DFT results

Rb3Pa2USe6 (space group C2/m)
functional: HSE06
calculated band gap: 0.00 eV

ZnNiPt2O6 (space group Cmmm)
functional: r2SCAN+U
quadrupole coupling size (Ni): 71.2 MHz
highest NQR line (Ni): 35.6 MHz